{"formula": "amorphous Ga-Zn oxide (Ga:Zn = 5:1)", "case": "O atom (bonded to 3 Ga; 3.62 Å from the defect) at an O vacancy holding one H (charge +1; as H on metal; the missing O was bonded to 3 Ga; nearest metals Ga at 1.6 Å, Ga at 1.9 Å, Ga at 3.0 Å, Ga at 3.2 Å and Ga at 3.6 Å)", "xc": "LAK on r2SCAN geometries", "remark": "such values missed their lab check; a learned potential made the glass; includes a lasting rearrangement of the glass", "quadrupole coupling C_Q of ¹⁷O [MHz]": 4.79}
{"formula": "amorphous In-Ga oxide (In:Ga = 1:5)", "case": "O atom (bonded to 3 Ga; 3.56 Å from the defect) at an O vacancy holding two H (charge 0; as two H on metals; the missing O was bonded to 1 In and 2 Ga; nearest metals Ga at 2.0 Å, In at 2.0 Å, Ga at 2.4 Å, Ga at 3.0 Å and Ga at 3.2 Å)", "xc": "r2SCAN meta-GGA", "remark": "such values missed their lab check; a learned potential made the glass", "quadrupole coupling C_Q of ¹⁷O [MHz]": 4.82, "field-gradient asymmetry η": 0.43}
{"formula": "amorphous ternary oxide containing indium and zinc in a mole ratio of 5 to 1", "case": "O atom (bonded to 4 In; 2.95 Å from the defect) at an O vacancy holding two H (charge 0; as two H on metals; the missing O was bonded to 3 In; nearest metals In at 1.8 Å, In at 2.2 Å, In at 2.3 Å, In at 3.1 Å and In at 3.3 Å)", "xc": "LAK on r2SCAN geometries", "remark": "such values missed their lab check; a learned potential made the glass; includes a lasting rearrangement of the glass", "quadrupole coupling C_Q of ¹⁷O [MHz]": 1.85}
{"formula": "amorphous ternary oxide containing gallium and zinc in a mole ratio of 1 to 1", "case": "O atom (bonded to 2 Ga and 2 Zn; 3.55 Å from the defect) at interstitial H (charge +1; as a hydroxyl; nearest metals Zn at 2.3 Å, Zn at 2.4 Å, Zn at 2.4 Å, Zn at 2.6 Å and Ga at 3.6 Å)", "xc": "HSE06 on r2SCAN geometries", "remark": "such values missed their lab check; a learned potential made the glass", "quadrupole coupling C_Q of ¹⁷O [MHz]": 1.69}
{"formula": "amorphous In-Ga-Zn oxide (In:Ga:Zn = 3:2:1)", "case": "O atom (bonded to 1 In, 1 Ga and 2 Zn; 3.59 Å from the defect) at an O vacancy holding two H (charge 0; as two H on metals; the missing O was bonded to 3 In and 1 Ga; nearest metals In at 2.1 Å, Ga at 2.2 Å, In at 2.4 Å, In at 2.4 Å and Ga at 3.7 Å)", "xc": "HSE06 on r2SCAN geometries", "remark": "such values missed their lab check; a learned potential made the glass; the sign means little, as η is near 1", "quadrupole coupling C_Q of ¹⁷O [MHz]": 3.20}
{"formula": "amorphous oxide with a metal composition of In:Ga:Zn = 2:1:2", "case": "O atom (bonded to 2 In, 1 Ga and 1 Zn; 2.76 Å from the defect) at interstitial H (charge -1; as a hydroxyl; nearest metals Zn at 2.6 Å, Zn at 2.7 Å, In at 2.7 Å, Ga at 3.0 Å and Zn at 3.2 Å)", "xc": "LAK on r2SCAN geometries", "remark": "such values missed their lab check; a learned potential made the glass; it may ionize in a larger cell; metals trap two of the electrons, and in HSE06 such forms are almost never as stable as charge +1; includes a lasting rearrangement of the glass", "quadrupole coupling C_Q of ¹⁷O [MHz]": 2.06}
{"formula": "amorphous oxide with a metal composition of In:Ga:Zn = 3:1:2", "case": "O atom (neighbours In at 2.05 Å (which has 5 O), In at 2.09 Å (6 O), In at 2.13 Å (6 O); 2.41 Å from the defect) at interstitial H (charge -1; as H on metal; nearest metals Zn at 1.7 Å, In at 1.9 Å, In at 2.2 Å, In at 2.8 Å and In at 3.2 Å)", "xc": "r2SCAN meta-GGA", "remark": "such values missed their lab check; a learned potential made the glass; usually not the lowest form at this charge", "quadrupole coupling C_Q of ¹⁷O [MHz]": 2.91, "field-gradient asymmetry η": 0.50}
{"formula": "amorphous ternary oxide containing gallium and zinc in a mole ratio of 2 to 1", "case": "O atom (bonded to 3 Ga at 1.84 to 1.89 Å) (the lower in coupling of 2 such), non-defective cell, melt-quench realization 3", "xc": "r2SCAN with semicore states", "remark": "such values missed their lab check; a learned potential made the glass", "quadrupole coupling C_Q of ¹⁷O [MHz]": 5.51}